Computed values

1. H atom in an interstitial position near the boundary between orthorhombic HfO2(100) and amorphous SiO2, 0.8 Å into the amorphous SiO2 from interface 2, bonded to 1 O at charge +1, bonded to 2 Hf at charge -1: r²SCAN (remark: one site in one model; its depth differs with its charge; the same calculation in HSE06 missed its lab check) ε(+1/-1) − E_VBM (orthorhombic HfO2) 3.87 eV